Computed values

HSE06 on r2SCAN+rVV10 geometries predicts that monoclinic P21/c HfO2 co-doped with In (3.12%) and Nb (3.12%) on the cation sublattice (stress-free, one quasi-random Hf30InNbO64 cell) (remark: not checked against measurements) has a calculated band gap (counting any defect levels) of 4.54 eV.
PBEsol predicts that Ca/Zr co-doped rocksalt AlN with 25% Ca and 25% Zr on the cation sites (stress-free, one quasi-random Al24Ca12Zr12N48 cell) (remark: the same calculation in HSE06 missed its lab check) has a calculated band gap (counting any defect levels) of 1.28 eV.
transition-state theory on optB88-vdW//r2SCAN+rVV10 predicts that HfCl4 adsorbed on a full inhibitor layer of bis(dimethylamino)dimethylsilane (bound by SiMe2(NMe2)2 + H* → SiC4H12N* + C2H7N; 1.7 per nm²) on amorphous HfO2 with 6.7×10¹⁴ OH/cm² (1.19 nm² cell) (remark: not checked against measurements; one patch of a glass that a learned potential made; with estimated vibrations) has an Arrhenius desorption activation energy of the intact molecule at 250 °C of 2.14 eV, a 150 °C rate constant for desorption as the intact molecule, as log10(k/s⁻¹) of -7.0, a 250 °C rate constant for desorption as the intact molecule, as log10(k/s⁻¹) of -2.1 and a 350 °C rate constant for desorption as the intact molecule, as log10(k/s⁻¹) of 1.2.
r2SCAN+rVV10//rev-vdW-DF2 predicts that the step RuH2* + H* → RuH* + H2* on RuAl(100) with Al termination (remark: the same calculation in rev-vdW-DF2 missed its lab check; a stray imaginary mode, so a lower structure may lie near; a lower minimum lies just before the saddle; no saddle was found on the path) has a forward barrier on the proposed reaction coordinate, measured from the reactants adsorbed apart from each other of 1.21 eV.